{"formula": "bare Ir(111) substrate", "case": "ordered monolayer of the thiol C11H22S (R-SH → RS* + ½ H2, R = undec-10-enyl), 5.24 molecules per nm², 1 per cell", "xc": "rev-vdW-DF2", "N_gauche in the tails [per cell]": 0, "average number of molecule–surface bonds [per molecule]": 3, "mean molecule–substrate sulfur–iridium bond distance [angstrom]": 2.54}
{"formula": "V2AlC", "sg": "P63/mmc", "case": "Pd migration by the vacancy mechanism, on Al's site, paired with a vacancy of Al", "xc": "optB86b-vdW on r2SCAN geometries", "remark": "the same calculation in r2SCAN missed its lab check", "Ea for diffusion at constant cv [eV]": 0.95}